First-principles data

According to r²SCAN, HfTaW$_{2}$C$_{4}$ (#12) (+0.8% isotropic strain within the (001) plane) has an a of 10.48 Å, a b-axis length of 3.163 Å, a unit-cell parameter c of 5.466 Å, a density of 14.39 g cm⁻³, a mean nearest-neighbour distance of 2.188 Å and a shortest W–neighbor distance in the first coordination shell of 2.149 Å.